* monoclinic hafnium(IV) oxide, (Si(Hf) + V(O)) complex, charge +1, spin 1/2, on the O site with 3 Hf at a mean 2.08 Å, about C1 symmetry, nucleus: Hf with 7 O at 2.02 to 2.36 Å, 3.46 Å from the atom with the most spin: r2SCAN on HSE06 geometries (remark: hardly checked against measurements for such a metal; this charge is never the stable one; the orbital term is left out, and may be large; the isotropic part lacks core polarization) isotropic ¹⁷⁷Hf hyperfine coupling a 11.1 MHz, axial ¹⁷⁷Hf hyperfine coupling b (A∥ = a + 2b) 0.29 MHz